RuB in Immm, (100) surface, 7.2 Å film by PBEsol => workfunction 4.9 eV
Pt-Ni compound PtNi₅ in P4/mmm, (1 1 0) face, thickness t = 5.5 Å by HSE06 (remark: doubtful: the run may have ended in a false, metastable or unconverged electronic or spin state) => workfunction 4.4 eV
SrRuRhP₂ (strontium ruthenium rhodium phosphide) in I4̄m2, (1 0 0) face, thickness t = 7.9 Å by PBEsol => workfunction 4.3 eV
BaPd₂Ge (barium palladium germanide) in P6₃/mmc, (112̄0) face, thickness t = 10.9 Å by r2SCAN => workfunction 3.2 eV
LaPt₂B₂C (lanthanum platinum borocarbide) in I4/mmm, (1 0 0) face, thickness t = 9.6 Å by HSE06 => workfunction 4.2 eV
Mg5Rh4Pt in P4/mmm, (110) surface, 4.4 Å film by r2SCAN => workfunction 3.8 eV
Ni-Al compound Ni₅Al₃ in Pbam, (1 0 0) face, thickness t = 4.9 Å by HSE06 => workfunction 4.4 eV
Fe-Co-Pt-Ni compound Fe₅Co₃PtNi in P4mm, (1 1 0) face, thickness t = 7.7 Å by HSEsol => workfunction 4.8 eV
Ta-Co-Sn compound Ta₂Co₃Sn, film, in (101̄0) orientation,, roughly 13 angstroms thick, using the ordered phase's crystallographic axes, outermost cobalt atoms replaced by iridium by vdW-DF3-opt2 => workfunction 5.0 eV
Ba-Pd-Ga compound BaPd₂Ga in P6₃/mmc, (101̄0) face, thickness t = 11.4 Å by r2SCAN => workfunction 3.1 eV
Mn-Pd compound Mn₂Pd₃ in I4/mmm, (1 0 1) face, thickness t = 9.0 Å by r2SCAN+rVV10 (remark: not the ground state) => workfunction 4.1 eV
Cr-Fe-Rh compound CrFe₂Rh in I4/mmm, (1 0 0) face, thickness t = 7.2 Å by PBEsol (remark: doubtful) => workfunction 4.6 eV
Nb-Sn compound Nb₂Sn₃ in Cmce, (0 0 1) face, thickness t = 10.6 Å by HSE03 => workfunction 4.2 eV
Ta-Mo compound Ta₃Mo₅ in I4/mmm, (1 0 0) face, thickness t = 11.2 Å by HSE06 => workfunction 4.6 eV
Mg2Zn3Al2, (010) film, about 10 Å thick (on the ordered crystal's own axes), with Ag for the outermost Mg by r2SCAN (remark: doubtful) => workfunction 4.4 eV
Au2Ag8In in C2/m, (110) surface, 7.9 Å film by TM => workfunction 4.3 eV
Zr-Nb-Mo compound ZrNb₂Mo₂, film, in (001) orientation,, roughly 9 angstroms thick, using the ordered phase's crystallographic axes, outermost molybdenum atoms replaced by tungsten by r2SCAN => workfunction 4.6 eV
NpCl₃ (neptunium trichloride) in P6₃/m, (0001) face, thickness t = 6.3 Å by PBEsol (remark: doubtful) => workfunction 4.2 eV
HfNi₂Si₂ (hafnium nickel silicide) in P4/nmm, (1 0 0) face, thickness t = 5.5 Å by HSE06 => workfunction 4.6 eV
Mn3Sn2, (10-11) film, about 9 Å thick by PBEsol (remark: not the ground state; doubtful) => workfunction 4.6 eV
Cu2AlTeSe2 in Cmc21, (100) surface, 17.7 Å film by vdW-DF2 => workfunction 5.5 eV
LaTaSi₃ (lanthanum tantalum silicide), film, in (112̄0) orientation,, roughly 9 angstroms thick, using the ordered phase's crystallographic axes, outermost silicon atoms replaced by gallium by HISS => workfunction 4.4 eV
Rh-Ni compound Rh₄Ni in I4/mmm, (1 0 1) face, thickness t = 7.9 Å by HSE06 => workfunction 4.4 eV
CoTe (cobalt(II) telluride) in P4/nmm, atomically thin sheet, 1 layer thick by HSE06 => workfunction 4.3 eV